DFT results

1. V2ReH(1 0 5) slab (I-4m2): DFT-r2SCAN surface energy 2.9 J/m²
2. ordered RuGe0.5Si0.5 (P21), temperature: 300: Boltzmann equation in r2SCAN mean lattice thermal conductivity at 300 K by the Boltzmann equation in r2SCAN 10.90 W/(m K), lattice thermal conductivity in its worst direction at 300 K by the Boltzmann equation in r2SCAN 10.47 W/(m K), ratio of the best direction's lattice thermal conductivity to the worst's at 300 K by the Boltzmann equation in r2SCAN 1.07, mean width of the phonons, as a share of their frequency, at 300 K by the Boltzmann equation in r2SCAN 0.70 %, share of the lattice thermal conductivity that is tunnelling between modes at 300 K by the Boltzmann equation in r2SCAN 1.00 %
3. TlInS2 (R-3m): DFT-r2SCAN bulk modulus 54 GPa
4. monoclinic WO3(0 0 1) slab (P21/c): r2SCAN+U surface energy 2.0 J/m²
5. MnFeSi2(1 0 0) slab (P21): DFT-r2SCAN work function 4.3 eV
6. CaTiTa3V2Co2Ru4Sb7 (R3m): DFT-HSE06 calculated least direct gap 1.14 eV
7. Zr3Ni2CuSn3(10-14) slab (P3m1), spin-restricted: DFT-r2SCAN surface energy 1.8 J/m²
8. FeSi-type OsSi (P213), temperature: 600, bands: hse06, carriers: holes, doping: 19: strained cells' stresses (r2SCAN) longitudinal modulus, as AMSET was given it 342 GPa
9. Na5NiO4 (Pbca): r2SCAN+U magnetic moment 0.0 μB per atom
10. ScMoC2 (P63/mmc): anisotropic Eliashberg theory in PBEsol superconducting temperature by anisotropic Eliashberg theory 39.3 K
11. orthorhombic perovskite CaZrO3: DFT-r2SCAN magnetic moment 0.0 μB per atom
12. Sr2AgCu2V3O12 (I41/a), temperature: 300: r2SCAN+U share of the heat-carrying phonons' scattering that is by four-phonon collisions at 300 K by the Boltzmann equation in r2SCAN+U 13.9 %, free path beyond which half of the heat is carried at 300 K by the Boltzmann equation in r2SCAN+U 5.1 nm
13. Zr3S4 (Amm2), spin-restricted: DFT-r2SCAN formation energy -1.8 eV per atom
14. YHfTaB6 (P6mm), spin-orbit: if heavy: Ziman's formula (on r2SCAN's electron-phonon coupling, with PBEsol's spin-orbit correction) rise of the phonon-limited resistivity with temperature at 300 K in r2SCAN, with any correction for spin-orbit coupling 0.508 % per K
15. LiIn2AsS2 (I-4m2): DFT-HSE06 formation energy -0.8 eV per atom
16. Te2Se(0 1 2) slab (P21/c): DFT-r2SCAN surface energy 0.1 J/m²
17. FeGa3N4 (Pmm2): DFT-r2SCAN formation energy -0.5 eV per atom
18. Rb3AsTe3(1 1 1) slab (C2/c): r2SCAN+rVV10 surface energy 0.3 J/m²
19. wurtzite BeTe, temperature: 300: DFT-HSE06 lattice thermal conductivity along c at 300 K by the Boltzmann equation in HSE06 65.16 W/(m K)
20. Cs2AlBi2 (Pnma), temperature: 300: Boltzmann equation in PET-MAD, on a structure that the potential relaxed and DFT didn't mean lattice thermal conductivity at 300 K by the Boltzmann equation in a learned potential 0.24 W/(m K), lattice thermal conductivity in its best direction at 300 K by the Boltzmann equation in a learned potential 0.34 W/(m K), lattice thermal conductivity in its worst direction at 300 K by the Boltzmann equation in a learned potential 0.19 W/(m K), ratio of the best direction's lattice thermal conductivity to the worst's at 300 K by the Boltzmann equation in a learned potential 1.79, mean lattice thermal conductivity with one isotope of each element at 300 K by the Boltzmann equation in a learned potential 0.24 W/(m K), mean width of the phonons, as a share of their frequency, at 300 K by the Boltzmann equation in a learned potential 3.95 %
21. Y2Au6In (I4/mmm), (114) surface: DFT-r2SCAN surface energy 0.9 J/m²
22. hexagonal W2N3: DFT-r2SCAN magnetic moment 0.0 μB per atom
23. NaSiB3 (R-3m): DFT-r2SCAN bulk modulus 112 GPa
24. Zr3Ti2Pt3 (P63/mcm): DFT-r2SCAN volume 18 Å³ per atom